## Pt₇Ag [Fm-3m]
MACE-MPA-0 (machine-learned potential) results
formation energy from the elements: 0.00 eV atom⁻¹

## C₂H₁₂Ga₂N₂ [P2₁/c], at 4 GPa
vdW-DF-C09 results
computed lowest direct band-gap energy E_dir: 4.658 eV

## CsInBiH [P3m1], -1% biaxial strain in the (0001) plane
DFT (PBEsol) results
volume: 31.9 Å³/atom

## MgZnSe₂ [P3m1], +4.5% uniaxial strain along [0001]
r2SCAN meta-GGA results
lattice parameter a: 4.053 Å
lattice constant c: 21.07 Å
density ρ: 4.116 g/cm^3
average nearest-neighbor distance: 2.515 Å
minimum first-shell coordination distance d_min of Mg: 2.545 Å
longest Mg bond length in the first coordination shell: 2.645 Å

## Ta₄Ni [I4/m]
r2SCAN meta-GGA results
volume: 16.7 Å³/atom

## La₂InGa [P4/mmm]
r2SCAN meta-GGA results
formation energy from the elements: -0.64 eV atom⁻¹

## Ga₃Al₂As₄Sb [Cm], on the lattice of Ga3Al2P4Sb
r2SCAN meta-GGA results
effective mass of electrons: 0.33 m_e

## Li2BeSnSe4 [I-4], at 0.5 GPa
rev-vdW-DF2 results
volume: 22.8 Å³/atom